Simulation summary

optB88-vdW//rev-vdW-DF2 run on splitting of adsorbed cyclo[C(CH2CH3)(SiH3)CHCHCHCH] into surface-bound ethylcyclopentadienyl and SiH3 on the nickel-terminated (100) face of δ-phase Ni2Si (lattice constants b < a < c) (remark: the same calculation in rev-vdW-DF2 missed its lab check; it probably has a faster way to split) finished: activation barrier relative to the adsorbed reactant = 1.32 eV, Ea,app (from the gas-phase reactant) = -1.55 eV
transition-state theory on optB88-vdW//r2SCAN+rVV10 run on clean (100)-oriented TiN surface, reaction [C6H6N]* + Ru(C6H6)(chd) → [C6H6N]Ru(C6H6)* + chd (Ru(C6H6)(chd) = (benzene)(1,3-cyclohexadiene)ruthenium) at a full inhibitor layer of aniline (bound by aniline → C6H6N* + ½ H2; 4.5 per nm²), less one molecule per cell,, 1.78 nm² cell, gas at 10 Pa (remark: not checked against measurements; an unconfirmed saddle; its electronic state is in doubt; with estimated vibrations) finished: Ea(from adsorbed state, 250 °C) in the Arrhenius rate law = 2.36 eV, log10 of the first-order rate constant for reaction of the adsorbed species, in s⁻¹, at 250 °C = -9.7, base-10 logarithm of the reactive sticking coefficient, 250 °C = -20.4
r2SCAN+rVV10 run on polar Pca2₁ phase of Hf0.5Zr0.5O2 with 3.12 cat.% Ga and F on 1.56% of anion sites, stress-free, one quasi-random Zr16Hf15GaO63F cell, uniform polarization reversal with the polar and spacer layers swapping roles (remark: another path to the same state is lower) finished: volume per cation site at the transition state = 35.57 Å^3, computed band gap (at the transition state) = 5.07 eV
r²SCAN run on single Co impurity atom in fluorosilicate glass (FSG) (SiOF) with 7% F, charge +1, mean over cells' lowest sites (remark: this method missed its lab check; the glass is a bond-switching model) finished: separation of the cobalt atom from its closest neighbor = 2.06 Å
GGA-PBEsol run on polar o-phase of ZrO2 (Pca2_1) with Si substituting 3.12% of the cations and 1.56% of the O sites left vacant without charge compensation, stress-free, one quasi-random Zr31SiO63 cell (remark: not checked against measurements) finished: mean static k value at fixed strain = 26.7, mean optical dielectric constant = 5.89, static k value along the long a-axis at fixed strain = 22.8, static relative permittivity εr along the b axis at constant strain = 29.2, clamped static relative permittivity along the polar axis c = 28.2
vdW-DF2 run on CF4/NiSi(010), clean surface, Pnma setting (b shortest), coverage 0.89 per nm², intact (remark: not checked against measurements; the thin slab distorts; the surface is metastable, as it has a lower form) finished: binding energy to the surface (negative if bound) = -0.16 eV
r2SCAN+rVV10 run on β-Si3N4(0001) with a mixed termination of 6.0 NH and 6.0 F per nm², etch step (*N)2(*NH)SiF + HF(g) + NH3(g) → (*N)2SiF2···*NH2 + NH3(g) (HF adding across the Si-N back bond (to *NH), with NH3 as the proton's relay), 1.50 nm² cell (remark: this method missed its lab check on barriers) finished: reaction barrier measured from the adsorbed initial state = 1.16 eV, energy of the transition state with respect to the infinitely separated reactants = -0.13 eV, backward barrier from the surface-bound products = 0.24 eV, overall energy barrier (largest increase from any state to a subsequent one, including desorption) = 1.43 eV
rev-vdW-DF2 run on bare Si(001)-2×1, band of the antisymmetric Si-H stretch of SiH3 bonded to Sn (one mode per cell) at the reacting site after the step SiH4(g) → SiH3* + H* (at the two atoms of one dimer (bare Si and bare Sn)), 2.4 nm² cell (remark: the product may have lower forms) finished: avg. bond length (stretching bonds) = 1.494 Å
rev-vdW-DF2 run on AlH3F* on Al-terminated Al3Ti(110) (remark: some starts fell apart, so it may be short-lived) finished: d_min(Al_ads-Al_surf) = 2.61 Å, nearest surface Ti distance from adsorbate Al = 2.81 Å, nearest surface Al distance from adsorbate F = 1.88 Å, nearest surface Al distance from adsorbate H = 1.74 Å, nearest surface Ti distance from adsorbate H = 1.85 Å, adsorbate Al–F bond length = 1.86 Å
r2SCAN+rVV10 run on bare CoSi2(111), ending in a Si-Co-Si trilayer, full inhibitor layer of (dimethylamino)trimethylsilane (bound by SiMe3(NMe2) → SiC5H14N* + H*), 1.10 nm² cell, 2.7 molecules per nm² (remark: this method missed its lab check on layers' densities and losses) finished: total reaction energy of the layer divided by its number of molecules = -0.90 eV, reaction energy of putting back the most weakly held molecule = -0.67 eV
ωB97X-D3(BJ) run on gaseous BMe(AsH3)⁻, doublet, anion of: (arsine)(methyl)boron (remark: the ion is at best metastable) finished: zero-point energy correction = 1.572 eV
r2SCAN + a Boltzmann size-effect model run on LiIr (space group P-6m2), (10-10) top surface, current along [-12-10], single crystal with fully diffuse surfaces (remark: not checked against measurements; its bulk resistivity comes from a calculation that missed its lab check) finished: resistivity of a 5 nm wide square wire at 295 K = 11.5 micro-ohm cm, resistivity of a 10 nm wide square wire at 295 K = 9.19 micro-ohm cm, resistivity of a 20 nm wide square wire at 295 K = 7.81 micro-ohm cm
r2SCAN on r2SCAN+rVV10 geometries run on a free-standing (110) film of 8 cation layers cut from polar orthorhombic (Pca21) HfO2, polar axis c, with 3 NH3 taken up on each face per 36 Å² cell (remark: not checked against measurements) finished: E_surf (mean of both faces, relative to the crystal and free NH3 at 0 K) = 0.30 J m-2, ΔE vs. bulk m-phase (P21/c) and free NH3 at 0 K = 146.6 meV per cation, parent bulk phase energy with the monoclinic (P21/c) bulk set to zero = 61.7 meV per cation, E_ads per NH3 on the clean slab (negative if exothermic) = -1.157 eV
ωB97M(2)//PBE0-D3(BJ) run on gas-phase reaction SbH3 → SbH2 + H finished: DH_298 (bond dissociation enthalpy) = 278.4 kJ mol⁻¹
r²SCAN run on zinc-blende aluminum arsenide (space group #216), substitutional Ge impurity at the Al site (Ge_Al), in its lowest form at each charge (remark: not checked against measurements) finished: relaxation volume in charge state +1 with the Fermi level at the valence band maximum = 0.2 Å^3, V_rel (q = +1, EF = CBM) = -2.9 Å^3, rate of change of the formation energy with equibiaxial tensile strain in (001), charge +1, Fermi level at the top of the valence band = -1 meV/%, ∂E_form/∂ε for [110] uniaxial loading with free lateral relaxation, tensile strain positive, charge +1, Fermi energy at the VBM = -1 meV/%
RPBE//r2SCAN+rVV10 run on initially bare Cu(110), after adsorbing 16.7 Cl per nm², reaction Cl(g) → Cl(surface), 0.72 nm² cell (remark: r2SCAN+rVV10 missed its lab check; a rebuilt layer, which a real surface needn't reach) finished: integral reaction energy at this coverage, averaged from zero coverage = -2.41 eV
RPBE on rescaled rev-vdW-DF2 geometries run on single S-for-Ir substitution 2.3 Å under the mixed Al–Ir termination of IrAl(110), S relaxes off the site (remark: the same calculation in rev-vdW-DF2 missed its lab check on pure metals; metastable, as the impurity lies over 1 eV lower away from the site) finished: substitution energy ΔE_sub (S reservoir: H2S gas minus H2, Ir reservoir: solid Ir) = 3.14 eV, energy of segregation from the corresponding site 4.4 Å deep to this site (negative if favorable) = -0.98 eV
r2SCAN with half a core hole run on amorphous In-Ga-Zn-O (In:Ga:Zn = 2:1:1), O atom (neighbours Ga at 1.88 Å (which has 4 O), Zn at 1.94 Å (4 O), Zn at 2.14 Å (4 O), Zn at 2.20 Å (4 O)), defect-free, quenched sample 4, 1 eV broadening, energy scale calibrated to ZnO's measured peak (remark: not checked against measurements; a learned potential made the glass) finished: oxygen K-edge photoabsorption cross section at peak 1 of 5 = 1.14 Mb, O K-edge XAS intensity at the top of peak 2 of 5 (as a cross section) = 1.03 Mb, σ_abs at the 3rd of 5 O K-edge peaks = 0.90 Mb, O K-edge absorption cross section at the 4th of 5 peaks = 0.53 Mb, O K-edge absorption cross section at the 5th of 5 peaks = 0.49 Mb
transition-state theory on r2SCAN-D4//PBE0-D3(BJ) run on the gas-phase reaction FeCp2 + HF → FeCpF + CpH (remark: not checked against measurements; the program warned about an electronic state; the products need a change of spin; the barrier from the reactants' complex may be much higher) finished: lg(k′/s⁻¹) at 200 °C and 100 Pa coreactant partial pressure, pseudo-first-order = -11.6, lg(k′/s⁻¹) at 300 °C and 100 Pa coreactant partial pressure, pseudo-first-order = -8.8, lg(k′/s⁻¹) at 400 °C and 100 Pa coreactant partial pressure, pseudo-first-order = -6.7
r2SCAN+rVV10 run on OH/H2O-terminated GaN(0001) (3:1, one ligand on every top Ga) after OH-to-F exchange at 8.6 sites/nm², 1.05 nm² cell (remark: the polar slab has an unscreened field; the starting surface has a lower form) finished: valence-band maximum (VBM) of the upper half-slab on the absolute vacuum scale = -8.27 eV, conduction band minimum of the slab's upper half relative to vacuum = -4.77 eV
rev-vdW-DF2 run on the reaction AlH(CH3)* → AlH* + CH3* on Al-terminated RuAl(100) finished: Al-C bond length in the transition state (breaking bond) = 3.41 Å, TS imaginary mode frequency with a frozen slab (absolute value) = 45 cm⁻¹, Q_ads^TS (Bader, net) = -1.25 e, ZPE correction to the forward barrier = -0.04 eV
LAK ΔSCF on r2SCAN geometries run on amorphous Al2O3 capacitor with TiN(001) electrodes and 5.2 excess O atoms per nm², O atom (bonded to 1 Ti at 1.79 Å and 2 Al at 1.93 to 1.97 Å; 3.0 Å from the defect's centre; 1.9 Å into the amorphous Al2O3 from the electrode's outer plane) at O on N's site (in the electrode's outer plane) in a stack (remark: atoms' shifts narrowly missed their lab check; one small model of the interface; the stack has a lower, rebuilt form) finished: defect-induced shift in the O 1s binding energy of the same atom = 0.08 eV
ωB97M-V without VV10//ωB97X-D3(BJ) run on gaseous BF3(NHMe2), name: (dimethylamine)trifluoroboron (remark: not checked against measurements) finished: average static electronic dipole polarizability = 7.54 Å^3
harmonic transition-state theory on r2SCAN+rVV10//rev-vdW-DF2 run on the reaction MoO2Br2* → MoOBr2* + O* on Mo(321) (remark: the same calculation in rev-vdW-DF2 missed its lab check on barriers; it probably has a faster way to split; further bonds break past the saddle) finished: base-10 logarithm of the forward reaction rate constant in s⁻¹ at 200 °C = 11.0, base-10 logarithm of the forward reaction rate constant in s⁻¹ at 300 °C = 11.3, base-10 logarithm of the forward reaction rate constant in s⁻¹ at 400 °C = 11.6, log₁₀ of the surface reaction probability per collision from the gas phase at 300 °C = 0.0